Simulation summary

## K3NdTb2Te6 [C2/m]
r2SCAN+rVV10 shifted to the HSE06 gap results
refractive index at 589 nm (perpendicular to the ab plane): 2.59
refractive index at 589 nm (along b): 2.93
refractive index at 589 nm (along a): 2.93

## IrPb3O7 [No. 63]
r2SCAN shifted to the HSE06 gap results
refractive index at 589 nm (along a): 2.35
refractive index at 589 nm (along b): 2.92
refractive index at 589 nm (along c): 2.61

## C10H14B2Cl4N2O4Pt [No. 2]
r2SCAN+rVV10 shifted to the HSE06 gap results
refractive index at 589 nm (at 24° from b): 1.68
refractive index at 589 nm (at 45° from a): 1.87
refractive index at 589 nm (at 34° from c): 1.91

## Hf2Pt2AlBi [I-42d]
r2SCAN shifted to the HSE06 gap results
refractive index at 589 nm (across c): 5.30
refractive index at 589 nm (along c): 5.53

## Bi2HgK2Cs2 [No. 166]
r2SCAN shifted to the HSE06 gap + spin-orbit coupling results
refractive index at 589 nm (across c): 2.76
refractive index at 589 nm (along c): 4.73

## VTl2F4 [No. 139]
r2SCAN+U shifted to the HSE06 gap results
refractive index at 589 nm (across c): 1.95
refractive index at 589 nm (along c): 1.98

## UTl2O2S2 [No. 12]
r2SCAN shifted to the HSE06 gap + spin-orbit coupling results
refractive index at 589 nm (at 57° from c): 2.67
refractive index at 589 nm (at 27° from a): 2.94
refractive index at 589 nm (along b): 3.05

## ordered Cs0.5Rb0.5BCl4 [No. 147]
r2SCAN+rVV10 shifted to the HSE06 gap results
refractive index at 589 nm (across c): 1.67
refractive index at 589 nm (along c): 1.66

## BaMnO3 [P-6m2]
r2SCAN+U shifted to the HSE06 gap results
refractive index at 589 nm (across c): 2.32
refractive index at 589 nm (along c): 2.51

## RbCa2Nb3O10 [P4/mmm]
r2SCAN shifted to the HSE06 gap results
refractive index at 589 nm (across c): 2.06
refractive index at 589 nm (along c): 2.10

## Mg3NpZr2N6 [C2/m]
r2SCAN shifted to the HSE06 gap results
refractive index at 589 nm (along b): 2.73
refractive index at 589 nm (at 37° from c): 2.72
refractive index at 589 nm (at 48° from a): 3.07

## ZnSnWO6 [P-31c]
r2SCAN shifted to the HSE06 gap results
refractive index at 589 nm (across c): 2.32
refractive index at 589 nm (along c): 2.28

## AlTaP2O12S [No. 9]
r2SCAN shifted to the HSE06 gap results
refractive index at 589 nm (at 4° from c): 1.67
refractive index at 589 nm (along b): 1.69
refractive index at 589 nm (nearly perpendicular to the bc plane): 1.71

## PdK2Br4F2 [No. 12]
r2SCAN+rVV10 shifted to the HSE06 gap results
refractive index at 589 nm (nearly perpendicular to the bc plane): 1.86
refractive index at 589 nm (at 7° from c): 2.67
refractive index at 589 nm (along b): 2.80

## AmRb2Br6 [No. 12]
r2SCAN+rVV10 shifted to the HSE06 gap results
refractive index at 589 nm (at 40° from a): 1.53
refractive index at 589 nm (along b): 1.56
refractive index at 589 nm (at 38° from c): 1.76

## C12H16O4 [No. 2]
r2SCAN+rVV10 shifted to the HSE06 gap results
refractive index at 589 nm (nearly perpendicular to the ac plane): 1.55
refractive index at 589 nm (at 41° from c): 1.66
refractive index at 589 nm (at 27° from a): 1.86

## DySbI6 [No. 5]
r2SCAN+rVV10 shifted to the HSE06 gap results
refractive index at 589 nm (perpendicular to the ab plane): 2.57
refractive index at 589 nm (along b): 2.68
refractive index at 589 nm (along a): 2.68

## Bi4O5Br2 [No. 4]
r2SCAN shifted to the HSE06 gap results
refractive index at 589 nm (at 29° from a): 2.32
refractive index at 589 nm (along b): 2.39
refractive index at 589 nm (at 37° from c): 2.39

## Li4V(BO3)2 [Pnnm]
r2SCAN+U shifted to the HSE06 gap results
refractive index at 589 nm (along a): 1.71
refractive index at 589 nm (along b): 1.70
refractive index at 589 nm (along c): 1.64

## DyCsS2 [No. 194]
r2SCAN+rVV10 shifted to the HSE06 gap results
refractive index at 589 nm (across c): 2.30
refractive index at 589 nm (along c): 2.23

## YNaAt4 [No. 10]
r2SCAN+rVV10 shifted to the HSE06 gap results
refractive index at 589 nm (at 42° from c): 2.25
refractive index at 589 nm (along b): 2.30
refractive index at 589 nm (at 42° from a): 2.33

## Cs3(B12H12)At [R-3m]
r2SCAN shifted to the HSE06 gap + spin-orbit coupling results
refractive index at 589 nm (across c): 1.83
refractive index at 589 nm (along c): 1.82

## Cs2GeI2Br2 [I4/mmm]
r2SCAN+rVV10 shifted to the HSE06 gap results
refractive index at 589 nm (across c): 2.95
refractive index at 589 nm (along c): 2.06

## C9H9N3O6RbS2V [P-1]
r2SCAN+rVV10 shifted to the HSE06 gap results
refractive index at 589 nm (at 29° from a): 1.68
refractive index at 589 nm (at 53° from b): 2.09
refractive index at 589 nm (at 21° from c): 2.61